| compound | case | functional | remark | result |
|---|---|---|---|---|
| wurtzite GaN with Sr on 8.33% of the cation sites and Hf on 8.33% of the cation sites | stress-free, one quasi-random Ga40Sr4Hf4N48 cell, uniform polarization reversal through the layered hexagonal structure | DFT (LDA) | the same calculation in r2SCAN+rVV10 missed its lab check; real films switch at far lower fields | intrinsic coercive field from the maximum slope of the switching path, forward 33.8 MV/cm; intrinsic switching field from the maximum slope of the energy path, backward 30.6 MV/cm |
| perovskite CaTiO3 with 1 Sr for Ca and 1 Zr for Ti in 8 formula units | one quasi-random cell, stress-free, space group P1 | DFT-PBEsol | not checked against measurements | calculated energy gap 2.5 eV |